Computed values

the reaction Ru(Me-amd)2(CO)2* → Ru(CH3NC(CH3)NCH2)(Me-amd)(CO)2* + H* on Al-terminated RuAl(100) precovered with 2.5 CH3 per nm² (1.61 nm² cell, Me-amd: N,N'-dimethylacetamidinate) was studied in optB88-vdW//rev-vdW-DF2 (remark: the same calculation in rev-vdW-DF2 missed its lab check on clean surfaces' barriers; the barrier may be far too high, as the path may not begin at the reactant's lowest pose; any barrier to entering the layer is left out), where its apparent activation energy relative to the gas-phase reactant equals -1.40 eV. Within LAK on r2SCAN geometries, an O atom (bonded to 2 In and 1 Zn; to 2 In and 2 Zn without the defect; 2.74 Å from the defect) at an O vacancy with one H 2.6 Å away (charge -1; as H on metal; the missing O was bonded to 2 In and 1 Zn; the metals nearest to the vacant site are Zn at 1.7 Å, In at 1.7 Å, In at 1.9 Å, In at 3.2 Å and Zn at 3.7 Å) in amorphous InZnO_x (In/Zn = 1/2) (remark: such values missed their lab check; a learned potential made the glass; metals trap two of the electrons, and in HSE06 such forms are almost never as stable as charge +1) is found to have a nuclear quadrupole coupling constant C_Q of ¹⁷O of 4.47 MHz. Within HSE06 on r2SCAN geometries, an O atom (neighbours Ga at 1.92 Å (which has 5 O), In at 2.06 Å (5 O), In at 2.19 Å (5 O); 2.34 Å from the defect) at interstitial H (charge -1; as H on metal; nearest metals Zn at 1.6 Å, In at 1.9 Å, Zn at 2.4 Å, Zn at 2.5 Å and Ga at 2.9 Å) in a-InGaZnO (In:Ga:Zn = 2:1:3) (remark: such values missed their lab check; a learned potential made the glass; usually not the lowest form at this charge) is found to have a nuclear quadrupole coupling constant C_Q of ¹⁷O of 6.08 MHz and an asymmetry parameter η of the electric field gradient tensor of 0.35. Within CCSD(T)//ωB97X-D3(BJ), the gas-phase dissociation RhCp(NH3) → RhCp + NH3 (remark: not checked against measurements) is found to have a bond dissociation energy D_0 of 1.16 eV. Within a mean-field microkinetic model on RPBE//rev-vdW-DF2 (worse than guessing on published processes), thermal ALD of Ni on Ni(111) from NiCp(NO), then O2, then H2 (doses: 10 Pa for 2 s then 100 Pa for 10 s then 100 Pa for 10 s, with 5 s purges) (remark: this model missed its lab check; the model has no sink for the precursor's carbon, so any that stays limits growth; no growth of Ni; that may be false, as this functional puts deposition too far uphill) is found to have a net Ni GPC at 100 °C of 0.00 atoms/nm² and a net Ni GPC at 200 °C of 0.14 atoms/nm². Within r2SCAN, an O atom (bonded to 2 In, 1 Ga and 1 Zn at 1.95 to 2.31 Å) in a-InGaZnO (In:Ga:Zn = 1:2:1) (defect-free, melt-quenched sample 5) (remark: such values missed their lab check; a learned potential made the glass) is found to have a nuclear quadrupole coupling constant C_Q of ¹⁷O of 2.18 MHz and an asymmetry parameter η of the electric field gradient tensor of 0.86. Within RPBE, the Mg monomer at an A step (square microfacet) on Au(111) (remark: the same calculation in r2SCAN+rVV10 missed its lab check on metal adatoms; the adatom is metastable, as it's lower once it enters or rearranges the surface) is found to have an adsorption energy of the adatom attached to the step from the lower terrace, free-atom reference (negative = bound) of -2.324 eV. Within r2SCAN, interstitial P in WC [P-6m2] (another low site, P next to 3 C, 1.68 Å from the nearest ideal C site) is found to have a nearest P–C separation of 1.79 Å. Within DD-PBE0 on HSE06 geometries, a Pt-for-Al substitution in w-aluminum nitride (charge +2, spin 1/2, about Cs symmetry, nucleus: Al with 4 N at 1.86 to 1.95 Å, 3.23 Å from the atom with the most spin, mean of 2 alike) is found to have a ²⁷Al quadrupolar coupling constant of 7.08 MHz and a Voronoi spin population of the atom of 0.007 electrons. Within rev-vdW-DF2, the band of the O-H stretch of weakly hydrogen-bonded OH bonded to Si (the higher in wavenumber of 2 such; one mode per cell) at the reacting site before the step O-H* + Ir(MeCp)(chd) → O-Ir(chd)* + MeCpH (chd = 1,3-cyclohexadiene) on alpha-cristobalite SiO₂ (101) surface carrying 4.9 × 10¹⁴ single silanols/cm² (simulation cell of 1.6 nm²) (remark: such values missed their lab check in r2SCAN+rVV10) is found to have a harmonic frequency ω of 3623 cm-1. The recoil ejection of O from the surface of fluorinated bixbyite In2O3(111), with 10.1 F per nm² (T = 0 K, cell area A = 1.78 nm², outward recoil ⊥ surface, O bound to 4 substrate In atoms, height −2.36 Å relative to the topmost atom) was studied in r2SCAN molecular dynamics (remark: not checked against measurements), where its recoil energy threshold equals 8.30 eV and its ratio of threshold recoil energy to frozen-atom removal energy equals 1.21. Within HSE06 on r2SCAN+rVV10 geometries, wurtzite CaO with 8 Be for Ca in 16 formula units (one quasi-random cell, stress-free) (remark: not checked against measurements; the rock-salt cell is probably only metastable; the rock-salt cell is partly reconstructed; the wurtzite cell is probably only metastable; the wurtzite cell's phonons weren't tested) is found to have a ΔE vs. the rock-salt structure of -29.2 meV per formula unit.